First-principles data

Zn5SeS4 [I-4m2, No. 119], at 300 K by r²SCAN → median free path (heat carriers) 230 nm, median speed (heat carriers) 2.7 km/s, median lifetime (heat carriers) 77 ps
BiPtCe [F-43m, No. 216], at 600 K by r2SCAN+rVV10 → median free path (heat carriers) 13 nm, median speed (heat carriers) 1.7 km/s, median lifetime (heat carriers) 5.5 ps
TaCu2LaBa2O8 [P4/mmm, No. 123] by r2SCAN and HSE06 → electronic permittivity 4.78, ionic permittivity 32.7, refractive index 2.19, birefringence 0.166, reflectance below the gap 0.138, electronic polarisability 25.3 Å³ per formula unit
Sr3Fe2(SeO3)6 [R-3c], at 600 K by r2SCAN+U → frequency below which heat is carried in 100 nm grains (50%) 42 cm-1, frequency below which heat is carried in 100 nm grains (90%) 100 cm-1
Ta2Sr2O7 [C2/m, No. 12] by r²SCAN → vibrational free energy (50 K) 62 meV/atom, vibrational free energy (100 K) 59 meV/atom, vibrational free energy (200 K) 47 meV/atom, vibrational free energy (298 K) 26 meV/atom, vibrational free energy (600 K) -74 meV/atom, vibrational free energy (1000 K) -263 meV/atom
Sn4As3 [R-3m] by PBEsol + SOC → phonon energy below which half of the resistivity at 77 K lies 11 meV
NbSbF10 [P-1, No. 2] by r2SCAN+rVV10 → rms displacement at 298 K (Nb, a) 0.116 Å, rms displacement at 298 K (Nb, b) 0.132 Å, rms displacement at 298 K (Nb, c) 0.143 Å, rms displacement at 298 K (Sb, a) 0.118 Å, rms displacement at 298 K (Sb, b) 0.129 Å, rms displacement at 298 K (Sb, c) 0.139 Å
AlPbIO6 [P312, No. 149], at 600 K by r²SCAN → median speed (heat carriers along the best direction) 1.9 km/s, median lifetime (heat carriers along the best direction) 2.1 ps
ScErS3 [Pnma, No. 62] by r²SCAN → vibrational free energy (50 K) 38 meV/atom, vibrational free energy (100 K) 34 meV/atom, vibrational free energy (200 K) 18 meV/atom, vibrational free energy (298 K) -8 meV/atom, vibrational free energy (600 K) -131 meV/atom, vibrational free energy (1000 K) -352 meV/atom
MgPdO3 [R3c] by r²SCAN (remark: signs depend on the cell's orientation) → piezoelectric strain coefficient (d15) -1.2 pC/N, piezoelectric strain coefficient (d22) -1.4 pC/N, piezoelectric strain coefficient (d31) -1.8 pC/N, piezoelectric strain coefficient (d33) 3.4 pC/N
IrS4 [P21/c, No. 14], at 300 K by r2SCAN+rVV10 → median free path (heat carriers) 120 nm, median speed (heat carriers) 2.9 km/s, median lifetime (heat carriers) 38 ps
C4H6ClCuN10 [P2/c, No. 13] by r2SCAN+rVV10 (remark: has imaginary modes; without LO-TO splitting) → highest zone-center phonon 3172 cm-1
Tl2SnAs2S6 [P-3] by r2SCAN + SOC (remark: The undoped crystal's own electrons and holes change the coefficient by 10 μV/K or more up to 10¹⁸ per cm³ at 900 K, and the second set's often at heavier doping and lower temperature too. Those values hang on the gap, and on giving electrons and holes the same relaxation time. r2SCAN usually makes a gap too narrow. HSE06 gives these bands a gap of 1.64 eV) → undoped carriers of each sign (900 K) 7.7e+16 per cm³
NaLiAl2Te4 [I-4] by r2SCAN+rVV10 → highest phonon frequency 358 cm-1, highest longitudinal phonon frequency at gamma 349 cm-1, mean phonon frequency 168 cm-1, Debye temperature of the mean phonon frequency 323 K, widest phonon gap 35 cm-1, zero point energy 31.3 meV/atom
half-Heusler NiMgSb [F-43m, No. 216] by PBEsol + SOC → highest phonon energy 34 meV
Cd2Si2AsP3 [C2] by r²SCAN (remark: signs depend on the cell's orientation) → piezoelectric strain coefficient (d34) 1.5 pC/N, piezoelectric strain coefficient (d36) 2.4 pC/N